According to B2GP-PLYP-D3(BJ)//ωB97X-D3(BJ), the gas-phase dissociative electron attachment e⁻ + Hf(NiPr2)(OMe)3 → Hf(NiPr2)(OMe)2 + OCH3⁻ (remark: not checked against measurements) has a thermochemical threshold at 0 K of 3.73 eV.